Computed values

crystal  system  method  remark  result
interstitial hydrogen near the 4H-SiC(0001)/Al₂O₃ interface  1.2 Å into the amorphous Al2O3 from interface 1, the Si face, (0001), of 4H-SiC against Al2O3, bonded to 1 O at charge +1, bonded to 2 Al at charge -1, Fermi level at the VBM of 4H-SiC, against H2 molecules  HSE  one site in one model; includes a wider rearrangement of the stack; not checked against measurements  formation energy, charge state +1 -2.17 eV
Si  Al_{Si}-B_{Si} associate, in its lowest form at each charge  HSE  -  lowest principal elastic dipole moment at charge -1 and E_F = E_v (positive sign: defect expands the lattice) -10.7 eV; elastic dipole P_mid (intermediate eigenvalue, positive for outward expansion of the crystal), charge -1, E_F = VBM -5.6 eV; largest principal value of the elastic dipole tensor in charge state -1 with the Fermi level at the VBM (positive for lattice expansion) -5.6 eV
Mg/Ti co-substituted wurtzite AlN with cation-site fractions of 8.33% Mg and 8.33% Ti  (0001) film at -3% biaxial strain, one quasi-random Al40Mg4Ti4N48 cell, single domain  LDA  not checked against measurements  stress-form piezoelectric constant (e33) 1.32 C m⁻²; stress-form piezoelectric constant (e31) -0.81 C m⁻²; stress-form piezoelectric constant (e15) -0.53 C m⁻²; piezoelectric stress constant e31,f of a clamped thin film -1.25 C m⁻²
gas-phase dissociative electron attachment e⁻ + SiMe(NEt2) → Si(NEt2)⁻ + CH3  -  ωB97M-V//ωB97X-D3(BJ)  not checked against measurements; a ground state's spin is unsure  E_th (thermochemical, 0 K) 3.09 eV